First-principles data

According to r²SCAN shifted to the HSE06 gap, trigonal CdNiIO6 (space group P-31c) has an index of refraction at 589 nm for light polarized perpendicular to the c-axis of 2.35 and an index of refraction along c at a wavelength of 589 nm of 2.09.

According to r²SCAN+SOC, Ni12PtSb3 (space group P4/mmm) has a local orbital moment on Pt for spin quantisation along the c axis of 0.115 Bohr magnetons and a Pt orbital moment for magnetization along the a axis of 0.116 Bohr magnetons.